Calculated properties

| compound | symmetry | case | theory | remark | result |
|---|---|---|---|---|---|
| Ru (ruthenium metal) | P6_3/mmc | Cu-S complex formed by replacing two Ru atoms with one Cu and one S, periodic simulation cell of 96 sites | DFT (r2SCAN) | - | pair separation r(Cu–S) for the most stable structure identified 2.99 Å |
| sixfold-coordinated site on ScF3(100) | - | reaction Sc(CO)* + 3 F* → Sc vacancy + ScF3(CO)(g) at a top Sc atom (originally bonded to 6 F), simulation cell with a 1.62 nm² cross-section parallel to the surface | ωB97M-V//r²SCAN+rVV10 | not checked against measurements; a state may be metastable; includes a rearrangement of the surface; the vacancy's form may be peculiar to r2SCAN+rVV10 | desorption energy (E_des) of the etch product 4.41 eV |
| SiO2 on Si3N4 | - | N atom (bonded to 1 H at 1.01 Å, 1 P at 1.70 Å and 1 Si at 1.73 Å; bonded to the added P; 0.5 Å into the amorphous Si3N4 from the interface) at a Si dangling bond (backed by three N) with P in place of the Si (charge 0; 2.1 Å into the amorphous Si3N4 from the interface) in a stack | PBEsol ΔSCF on HSE06 geometries | atoms' shifts narrowly missed their lab check; one small model of the interface | N 1s CLS vs. the same atom with the defect absent 0.22 eV; contribution of initial-state effects to the nitrogen 1s XPS shift compared with the same atom without the defect 0.43 eV; final-state relaxation contribution to the N 1s BE shift vs. the same atom with no defect -0.21 eV |
| heavily carbon-doped AlAs (F-43m, 1.4×10²¹ dopant atoms/cm³ on 6.25% of the aluminum sites) | - | periodically repeated neutral dopants, lattice constants fixed at the undoped r2SCAN values, no SOC | TASK on r²SCAN geometries | not checked against measurements | spin magnetic moment per dopant atom 0.93 μ_B; C magnetic moment 0.15 μ_B; spin magnetic moment on the atoms coordinating C 0.18 μ_B |